First-principles data

Compound, Symmetry, Case, Theory, Remark, Result
reaction Ni(CH2CHCH2)(Cp)* → Ni(CH2CHCH2)* + (Cp)* on Ni/Si-terminated NiSi(111) precovered with 2.6 H per nm², -, slab cell with a surface area of 1.16 nm², RPBE//rev-vdW-DF2, "the barrier may be too high, as the path starts above the reactants' lowest state; the layer rearranges into a higher form than its reference, and a lower one may exist; the clean surface was searched harder than the layer; DFT didn't follow the whole path; the clean surface's value is doubtful", "transition-state destabilisation relative to the clean surface, both energies referenced to the gas (positive = less stable) 0.94 eV"
O-deficient site (V_O) with added N close to the a-Al2O3/a-InGaZnO4 interface, -, "a-InGaZnO4 side of interface 2, d = 1.6 Å", HISS, one site in one model; shallow levels aren't counted; includes a wider rearrangement of the stack; a more oxidized form may be more stable, "q(E_F = E_VBM), a-InGaZnO4 5 e"
(111) surface of β-PbF2, -, "reaction Pb* + pyridine(g) → Pb(py)* (py = pyridine) at a top Pb atom (originally bonded to 7 F), 1.35 nm² slab cell", RPBE//r²SCAN+rVV10, not checked against measurements, ligand uptake energy (negative = exothermic) 0.12 eV
"Ge(100)-(2×1), with one Cl on each dimer atom, after replacing 6.3 Cl per nm² by F", -, "reaction Cl(surface) + 1/2 F2(g) → F(surface) + 1/2 Cl2(g), 1.28 nm² cell", rev-vdW-DF2//r²SCAN+rVV10, r2SCAN+rVV10 missed its lab check on metals, mean ΔE_rxn from zero up to this coverage -1.48 eV
aqueous [Hf(C2O4)2(OH)(H2O)2]⁻, -, "pentagonal bipyramidal, singlet, ligand bound by 4 carboxyl O; ligand, in any protonation state: oxalate", ωB97M-V/SMD//B3LYP-D4 with 12 explicit outer waters, -, sum of IAO charges on the outer-shell water molecules -0.03 e
"aqueous SiF3-N(CH3)SiH3 + F⁻ reaction (Si–N cleavage, SiCN cluster model)", -, "with 3 extra explicit water molecules and 1 M etchant, via an associative route", B3LYP-D4/C-PCM, this method missed its lab check; ωB97M-V's Si-N barriers are far below those from measured etch rates, free energy rise between the two structures that determine the ωB97M-V barrier (25 °C) 39.4 kJ mol⁻¹
(010) β-Ga2O3 hydroxylated to 5.8 bridging and 5.8 terminal OH/nm², -, "N atom (in C11H25HfN3; bonded to H, 2 C and Hf) of reacted HfCp(NMe2)3 (turned into C11H25HfN3 (with H2 from the slab, on O)), at a coverage of 0.73/nm²", r²SCAN ΔSCF on r²SCAN+rVV10 geometries, "its lab check passed, but had no case like this; other products may be lower", BE(N 1s) relative to E_vac of the surface prior to adsorption (single-line experimental calibration) 405.64 eV
Cu, Fm-3m, "Ni-F pair (Ni on Cu's site and F on Cu's site), 108-site supercell, 2.07 Å apart, on lattice sites 2.53 Å apart, sharing 4 host neighbours", r2SCAN, -, d_min(F-Cu) 2.30 Å; off-centre shift of fluorine relative to its lattice site 0.50 Å
HfSiO4, #141, "Co-for-Hf substitution, charge 0, spin 5/2, about Cs symmetry, nucleus: O with 1 Si at 1.63 Å, 1 Co at 1.98 Å and 1 Hf at 2.23 Å, 1.98 Å from the atom with the most spin", PBEsol on HSE06 geometries, -, ¹⁷O isotropic hyperfine coupling constant -15.6 MHz; anisotropic ¹⁷O hyperfine coupling constant b (A∥ = a + 2b) -2.22 MHz; N↑ − N↓ in the atom's Voronoi cell 0.169 electrons
a free-standing (001) film of 6 cation layers cut from polar orthorhombic (Pca21) ZrO2, -, "polar axis c, 1×2 cell, with 2 × (OH⁻ added on the positive face and H⁺ added on the negative face), doped with 1 N for O and 1 F for O per 53 Å² cell, dopants in the outermost cation layer at the polarization's negative face", LDA on r²SCAN+rVV10 geometries, not checked against measurements, N incorporation energy from HF and NH3 with H2O formed 0.133 eV per N
bimolecular gas-phase exchange RuHF4 + AlH3 → RuH2F3 + AlH2F, -, -, ωB97X-D3(BJ), "a species has a lower, rearranged form; a species is a high-lying doublet, not what would really form", length of the new ruthenium–hydrogen bond in the first reaction product 1.53 Å; MBO of the newly formed Ru–H bond in product 1 0.94; Hirshfeld charge of Ru in the first product 0.71 e
β-Si3N4(0001) with 6.0 NH2 and 6.0 NH per nm², -, "etch step (*N)2(*NH)SiF + HF(g) + H2O(g) → (*N)2SiF2···*NH2 + H2O(g) (HF adding across the Si-N back bond (to *NH), with H2O as the proton's relay; biaxially strained by -2%), 1.44 nm² cell", rev-vdW-DF2//r²SCAN+rVV10, not checked against measurements; other bonds change too, energy of reaction for infinitely separated reactants and products 0.24 eV; adsorbed product complex energy with respect to the isolated reactants -0.18 eV; E_des of the gaseous product 0.42 eV